{"formula": "ZrSb2", "sg": "P4/nmm", "xc": "r²SCAN", "intrinsic resistivity at 300 K [μΩ·cm]": 37.0}
{"formula": "cubic InIr2Mg", "sg": "Fm-3m, No. 225", "xc": "DFT-LDA", "volume [Å³/atom]": 15.3}
{"formula": "wurtzite SiGe", "sg": "P63mc", "case": "at 2 GPa", "xc": "HSE", "calculated bandgap [eV]": 0.93, "measured": "Si0.5Ge0.5 (alloy, amorphous): optical gap = 1.43 eV (film, hydrogenated a-Si,Ge:H, about 50 at.% Ge, magnetron sputtered, Tauc plot)"}
{"formula": "tetragonal ordered Cd0.25Hg0.75Te", "sg": "I-42m, No. 121", "case": "2 GPa", "xc": "Stillinger-Weber (force field)", "wavenumber of the lowest-lying optical phonon at the Brillouin zone centre (negative if imaginary) [1/cm]": 56.46}
{"formula": "tetragonal Cr2HfN", "sg": "P4/nmm, No. 129", "case": "with the lattice vectors of HfV2N", "xc": "OFR2", "D(E) averaged from about 0.2 eV below to about 0.2 eV above E_F [states/eV per atom]": 0.634}
{"formula": "orthorhombic ordered Mg0.5Cd0.5S0.5Te0.5", "sg": "Pmm2, No. 25", "case": "-3% biaxial strain parallel to (001)", "xc": "r²SCAN", "volume [Å³/atom]": 28.3}
{"formula": "trigonal ordered Sn0.25Ge0.125Si0.625", "sg": "P3m1, No. 156", "xc": "GGA-PBEsol", "D(E) averaged from about 0.2 eV below to about 0.2 eV above E_F [states/eV per atom]": 0.103, "polycrystalline shear modulus in the Voigt-Reuss-Hill approximation [GPa]": 40.15, "modulus of elasticity (Hill average) [GPa]": 101.3, "elastic tensor component C11 [GPa]": 123.6, "elastic tensor component C12 [GPa]": 51.24, "elastic tensor component C13 [GPa]": 30.97}
{"formula": "rhombohedral Al6InSb7", "sg": "R3m, No. 160", "xc": "GGA-PBEsol", "remark": "doubtful", "total (electronic + ionic) dielectric constant": 14.0}